Task: estimate the PET-OMat-S (machine-learned potential) result for FePt2In (space group P4/mmm) (remark: not the ground state).
Answer: wavenumber of the lowest-lying optical phonon at the Brillouin zone centre (negative if imaginary) 72.24 cm-1

Task: estimate the HSE12s result for PdGe (space group P213) (at 10 GPa).
Answer: wavenumber of the lowest-lying optical phonon at the Brillouin zone centre (negative if imaginary) 63.17 cm-1

Task: estimate the DFT-PBEsol result for Sr2Ga2Al2TeS7 (space group Cm) (-1.2% uniaxial strain along [100]).
Answer: wavenumber of the lowest-lying optical phonon at the Brillouin zone centre (negative if imaginary) 49.06 cm-1, average high-frequency dielectric constant 5.570 and mean long-wavelength refractive index 2.360

Q: What does DFT-PBEsol give for Nb4CuGaC2 (space group P-6m2)?
A: The wavenumber of the lowest-lying optical phonon at the Brillouin zone centre (negative if imaginary) is 73.12 cm-1, the phonon resistivity ρph perpendicular to c at T = 300 K is 53.86 micro-ohm cm, the c-axis ρe-ph at 300 K is 154.4 micro-ohm cm, the electron-phonon coupling strength λ is 0.653 and the electron MFP at 300 K is 4.020 nm.

Task: estimate the DFT-HSE06 result for Al5Sb3As2 (space group Cm) (+0.75% biaxial strain in the (001) plane).
Answer: wavenumber of the lowest-lying optical phonon at the Brillouin zone centre (negative if imaginary) 65.14 cm-1

Q: What does DFT-PBEsol give for ordered ScTe0.5S0.5 (space group P63/mmc)?
A: The wavenumber of the lowest-lying optical phonon at the Brillouin zone centre (negative if imaginary) is 84.31 cm-1, the phonon resistivity ρph perpendicular to c at T = 300 K is 23.65 micro-ohm cm, the c-axis ρe-ph at 300 K is 46.52 micro-ohm cm, the electron-phonon coupling strength λ is 0.124 and the electron MFP at 300 K is 16.94 nm.

Task: estimate the PET-OMat-S (machine-learned potential) result for HfAlSi (space group P3212).
Answer: wavenumber of the lowest-lying optical phonon at the Brillouin zone centre (negative if imaginary) 30.75 cm-1

Task: estimate the DFT-r2SCAN result for MgZn3SSe3 (space group P3m1).
Answer: wavenumber of the lowest-lying optical phonon at the Brillouin zone centre (negative if imaginary) 40.80 cm-1, average high-frequency dielectric constant 5.532, mean long-wavelength refractive index 2.352 and Δn (ne − no) -0.007

Q: What does DFT (LDA) give for Ba2ScTiO6 (space group Fm-3m)?
A: The wavenumber of the lowest-lying optical phonon at the Brillouin zone centre (negative if imaginary) is 121.5 cm-1.

Task: estimate the DFT-HSE06 result for Sc2Co (space group I4/mcm).
Answer: wavenumber of the lowest-lying optical phonon at the Brillouin zone centre (negative if imaginary) 122.4 cm-1

Q: What does PBEsol+D4 give for Cs2AgInCl6 double perovskite (space group Fm-3m)?
A: The wavenumber of the lowest-lying optical phonon at the Brillouin zone centre (negative if imaginary) is 33.81 cm-1.

Q: What does PET-OMAD-S (machine-learned potential) give for TiMo2Al9 (space group Fmmm)?
A: The wavenumber of the lowest-lying optical phonon at the Brillouin zone centre (negative if imaginary) is -41.61 cm-1.

Q: What does rVV10 give for ordered GaSe0.5S0.5 (space group P3m1)?
A: The wavenumber of the lowest-lying optical phonon at the Brillouin zone centre (negative if imaginary) is 20.95 cm-1.

Task: estimate the PET-OMat-S (machine-learned potential) result for ordered Mg0.5Cd0.5O (space group R3m).
Answer: wavenumber of the lowest-lying optical phonon at the Brillouin zone centre (negative if imaginary) 91.05 cm-1, isotropic average of the lattice thermal conductivity tensor at 300 K 24.08 W/(m·K), in-plane (⊥ c) lattice thermal conductivity at 300 K 27.73 W/(m·K), phonon thermal conductivity along the c-axis at 300 K 16.78 W/(m·K) and orientation-averaged phonon thermal conductivity at 300 K for isotopically pure material 25.86 W/(m·K)

Q: What does DFT-PBEsol give for ZnCu6Si (space group P-6m2)?
A: The wavenumber of the lowest-lying optical phonon at the Brillouin zone centre (negative if imaginary) is 95.55 cm-1, the phonon resistivity ρph perpendicular to c at T = 300 K is 7.878 micro-ohm cm, the c-axis ρe-ph at 300 K is 4.812 micro-ohm cm, the electron-phonon coupling strength λ is 0.272 and the electron MFP at 300 K is 15.06 nm.

Q: What does DFT-PBEsol give for Ba2Zn2BiSbF2 (space group P4mm) (remark: doubtful)?
A: The wavenumber of the lowest-lying optical phonon at the Brillouin zone centre (negative if imaginary) is 26.30 cm-1.

Task: estimate the r²SCAN+D3(BJ) result for tetradymite-type Te2Bi2Se.
Answer: wavenumber of the lowest-lying optical phonon at the Brillouin zone centre (negative if imaginary) 37.35 cm-1

Task: estimate the SevenNet-l3i5 (machine-learned potential) result for WNi3 (space group I4/mmm).
Answer: wavenumber of the lowest-lying optical phonon at the Brillouin zone centre (negative if imaginary) 124.1 cm-1

Q: What does rVV10 give for La2CF2 (space group P-3m1)?
A: The wavenumber of the lowest-lying optical phonon at the Brillouin zone centre (negative if imaginary) is 89.09 cm-1.

Task: estimate the DFT (LDA) result for rock-salt TiC (space group Fm-3m) (-1% uniaxial strain along [111]).
Answer: wavenumber of the lowest-lying optical phonon at the Brillouin zone centre (negative if imaginary) 550.1 cm-1

Q: What does PET-OMAD-S (machine-learned potential) give for Zn3SnSeTe3 (space group P4/mmm)?
A: The wavenumber of the lowest-lying optical phonon at the Brillouin zone centre (negative if imaginary) is -101.0 cm-1.

Q: What does PET-OMat-S+D3(BJ) (machine-learned potential) give for Sn7GeAs8Se8 (space group P2) (at 2 GPa)?
A: The wavenumber of the lowest-lying optical phonon at the Brillouin zone centre (negative if imaginary) is 22.55 cm-1.

Q: What does DFT-PBEsol give for Au4CuSn (space group Cmmm)?
A: The wavenumber of the lowest-lying optical phonon at the Brillouin zone centre (negative if imaginary) is 62.57 cm-1, the electron-phonon coupling strength λ is 0.482 and the electron MFP at 300 K is 9.569 nm.

Task: estimate the rVV10 result for HfS3 (space group P21/m) (+1.5% uniaxial strain along [010]).
Answer: wavenumber of the lowest-lying optical phonon at the Brillouin zone centre (negative if imaginary) 68.39 cm-1

Task: estimate the EAM (force field) result for Co7Ag (space group Fm-3m) (on the lattice of Co7Cu).
Answer: wavenumber of the lowest-lying optical phonon at the Brillouin zone centre (negative if imaginary) 105.3 cm-1

Task: estimate the DFT-PBEsol result for Cs2RbAsF6 (space group Fm-3m) (+1.6% uniaxial strain along [110], other dimensions held).
Answer: wavenumber of the lowest-lying optical phonon at the Brillouin zone centre (negative if imaginary) -56.16 cm-1

Q: What does DFT-r2SCAN give for ZrNbMoP3 (space group R3) (on the lattice of TaNbMoP3)?
A: The wavenumber of the lowest-lying optical phonon at the Brillouin zone centre (negative if imaginary) is 193.4 cm-1.

Task: estimate the PET-OMat-S (machine-learned potential) result for AgZn2AlTe4 (space group I-42m).
Answer: wavenumber of the lowest-lying optical phonon at the Brillouin zone centre (negative if imaginary) 38.49 cm-1

Task: estimate the PET-OMAD-S (machine-learned potential) result for Na2CsNbO4 (space group I-42m).
Answer: wavenumber of the lowest-lying optical phonon at the Brillouin zone centre (negative if imaginary) 92.04 cm-1

Q: What does GFN1-xTB (tight binding) give for CuPt-type In0.5Al0.5P (-3% biaxial strain in the (0001) plane, other dimensions held)?
A: The wavenumber of the lowest-lying optical phonon at the Brillouin zone centre (negative if imaginary) is 36.83 cm-1.

Task: estimate the DFT-r2SCAN result for CdCN2 (space group R-3m).
Answer: wavenumber of the lowest-lying optical phonon at the Brillouin zone centre (negative if imaginary) 197.2 cm-1

Task: estimate the MACE-MPA-0+D3(BJ) (machine-learned potential) result for CCl2F2 (space group Fdd2) (remark: doubtful: it relaxed to a cell whose proportions differ from the given one's by over 8%).
Answer: wavenumber of the lowest-lying optical phonon at the Brillouin zone centre (negative if imaginary) 21.65 cm-1